According to r2SCAN, Li3ZnSi2 in R3m has a mass density of 2.40 g/cm^3, a ΔE vs. competing phases of 150 meV per atom, a cohesive energy (E_coh) of 2.72 eV atom⁻¹ and a N(E_F) of 0.20 per eV per atom.
At the rev-vdW-DF2 level, Hg3ZrF6 in R-3 shows a mass density of 7.30 g/cm^3.